Simulation summary

Formula  Space group  Case  Theory  Remark  Result
PbGeTi2O6  P4/mmm  at 5 GPa  GGA-PBEsol  -  hole effective mass (harmonic mean over directions) 0.398 m0
HgPbS2  P3m1  -  PW91  -  hole effective mass (harmonic mean over directions) 0.662 m0
scheelite ReNaO4  -  -  r²SCAN  -  hole effective mass (harmonic mean over directions) 2.966 m0; Hill-averaged shear modulus G_H 16.03 GPa; Young's modulus (Voigt–Reuss–Hill average) 41.28 GPa; elastic constant C11 56.64 GPa; elastic constant C12 13.50 GPa
ordered BaZr0.5Ti0.5O3  Amm2  +0.5% uniaxial strain along [100]  LDA  doubtful  hole effective mass (harmonic mean over directions) 1.373 m0
BaCaHf2O6  Pmm2  -  GGA-PBEsol  doubtful  hole effective mass (harmonic mean over directions) 1.512 m0
SnSSe  Cm  +2% uniaxial strain along [010], other dimensions held  PBE+D3(BJ)  -  hole effective mass (harmonic mean over directions) 0.807 m0
wurtzite MgTe  -  -  GGA-PBEsol  -  hole effective mass (harmonic mean over directions) 0.443 m0
Sn2SiGeO8  Immm  -0.75% biaxial strain in the (001) plane  GGA-PBEsol  -  hole effective mass (harmonic mean over directions) 1.336 m0; strain energy 2.726 meV per atom; ⟨σ_∥⟩ (tension positive) -5.200 GPa
GeSn2ZnO4  Imm2  at 3 GPa  rev-vdW-DF2  -  hole effective mass (harmonic mean over directions) 0.991 m0
AlLa3O6  Amm2  -  PBEsol+U  doubtful  hole effective mass (harmonic mean over directions) 5.162 m0
Al2LuScO6  Pmma  -  GGA-PBE  -  hole effective mass (harmonic mean over directions) 1.176 m0
ordered Si0.5Ge0.5  R3m  -0.5% biaxial strain in the (11-20) plane  r²SCAN  -  hole effective mass (harmonic mean over directions) 0.148 m0